Calculated properties

Formula & Space group & Case & Theory & Remark & Result \\
\hline
Rh2Pt3 & I4/mmm, no. 139 & - & r²SCAN & - & rigidity modulus 104 GPa; E 275 GPa \\
TiV2GeN & Cmcm, no. 63 & ISPIN = 1 & r²SCAN & - & D_calc 6.46 g cm⁻³; atomisation energy per atom 5.48 eV/atom; DOS(E_F) 0.719 per eV per atom \\
BaSrPrNbO6 & P21, no. 4 & - & r²SCAN+rVV10 & - & ΔH_f -3.32 eV/atom \\
CaPt4Ga2 & I4/mmm, no. 139 & - & r²SCAN & - & ΔH_f -0.67 eV/atom \\
Ag2CdSiS4 & I-42m, no. 121 & point defect Ni_Ag & the study of a defect (r²SCAN, along one configuration coordinate) & - & defect emission linewidth (FWHM) at T = 300 K 0.29 eV; Huang-Rhys factor of the defect 7.5 \\
NaSr9Fe5Mo5O30 & I-4 & - & r²SCAN+U & - & D_calc 5.57 g cm⁻³; energy relative to the most stable decomposition products 15 meV per atom; DOS(E_F) 0.06 per eV per atom \\
Pb3ZnNb2O9 & Cm, no. 8 & - & r²SCAN+U, scaled to measurement & - & r2SCAN+U-derived photon energy of Mn(II) emission 1.77 eV \\
Y6In2O & P-3m1, no. 164 & - & r²SCAN & - & D_calc 5.68 g cm⁻³; energy relative to the most stable decomposition products 25 meV per atom; atomisation energy per atom 4.62 eV/atom; DOS(E_F) 0.48 per eV per atom \\
Hf3SiO8 & I-42m & - & r²SCAN & - & volume 10.5 A^3/atom \\
La7Cu16CoO32 & P1, no. 1 & - & HSE06 & the magnetic order is undecided & net spin moment 0.07 μB/atom \\
LaBiOSe2 & P4/nmm, no. 129 & - & the study of doping limits (r²SCAN+rVV10, against HSE06's band edges) & - & n-type doping limit (E_CBM − E_F) -0.39 eV; p-type doping limit above the VBM 0.17 eV \\
HfCrB4 & Cmmm & (131) surface & the study of adsorption in HSE06 (starting from r²SCAN's structures) & - & HSE06-calculated hydrogen adsorption energy ΔE_H -1.12 eV \\
Ca16LaMo15O48 & P1 & - & r²SCAN+U & - & rigidity modulus 78 GPa; E 202 GPa \\
Y4Mg3Co2 & P2/m, no. 10 & - & r²SCAN+rVV10 & - & ΔH_f -0.09 eV/atom \\
NbPtGe(210) slab & Pnma, no. 62 & - & RPBE & - & O adsorption energy (RPBE) -1.00 eV \\
V8GaC4 & P63/mmc, no. 194 & - & r²SCAN & - & net spin moment 0.00 μB/atom \\